Computed values

crystal  symmetry  system  functional  remark  result
LiMgCdGaO4  P2/m  -  G0W0 with the Bethe-Salpeter equation (from r²SCAN)  -  lowest zero-momentum exciton energy E_X (G0W0/BSE) 4.43 eV; calculated binding energy of the exciton associated with the optical gap 0.31 eV
Sn5O6  P-1  ion: O, by: vacancy, directions: 1  a search for hops corrected in HSE06 (with a learned potential, which alone relaxed some or all structures)  -  HSE06 hybrid-functional diffusion barrier of oxygen vacancies along the easiest route 0.18 eV
V17Fe3Sb16  P2/m  spin polarization neglected  r2SCAN  -  formation enthalpy -0.07 eV atom⁻¹
YbHg2In(110) slab  Fm-3m  -  RPBE  relaxed again to a volume 14% larger than its try's  RPBE E_ad(CO) -0.43 eV
Ca2BiMnO6  Cmc2_1  -  HSE06  -  volume 14.7 Å^3/atom
K2GaAlTeSe3(010) slab  Cmmm  -  r2SCAN  -  surface formation energy 0.19 J/m^2
Ca2Pd2Ga(001) slab  Immm  -  r2SCAN  -  surface formation energy 0.75 J/m^2
Rb2HgF4  Cmce  -  r²SCAN+rVV10  -  bulk modulus B_0 39 GPa